crystal	symmetry	functional	mean atoms-in-molecules (AIM) basin volume for Li [Å³]	mean atoms-in-molecules (AIM) basin volume for Ag [Å³]	mean atoms-in-molecules (AIM) basin volume for Mg [Å³]	mean atoms-in-molecules (AIM) basin volume for F [Å³]
Li2Ag2MgF6	C2/m	r²SCAN	2.9	18.4	4.4	13.6